Simulation summary

At the PBE0-D3(BJ)//ωB97X-D3(BJ) level, the dissociative attachment process e + GeH(SiH₃) → H + Ge(SiH₃)⁻ in the gas phase (remark: not checked against measurements) shows a thermochemical onset at 0 K of 1.09 eV.

According to r2SCAN+rVV10, the reaction O-MoCl2(OH)2* + H2O → O-MoCl(OH)3* + HCl (co-reactant's ligand exchange; following O-H* + MoCl5 → O-MoCl4* + HCl and then O-MoCl4* + H2O → O-MoCl3(OH)* + HCl and then O-MoCl3(OH)* + H2O → O-MoCl2(OH)2* + HCl; the grafted Mo is bonded to one O of the surface) on OH-terminated α-cristobalite SiO₂(101), 4.9 single SiOH/nm² (surface supercell of 1.63 nm²) (remark: other bonds change too) has a ΔE_ZPE of the intrinsic activation barrier (adsorbed state → TS) of -0.05 eV, a difference in zero-point energy between the transition state and the separated reactants of 0.07 eV and a zero-point energy correction to the reaction energy from the separated reactants to the separated products of -0.04 eV.